Simulation summary

| Compound | Space group | System | Functional | Result |
|---|---|---|---|---|
| Sc7NiCl12 | R-3 | - | r²SCAN | largest single-site spin moment (m_max) 0.536 μ_B |
| Ta2AuAl | Immm, no. 71 | Li atom occupying an Au lattice site (Li_Au), 1 in 9 | SevenNet-l3i5 (machine-learned potential) | substitution energy E_sub 1.48 eV |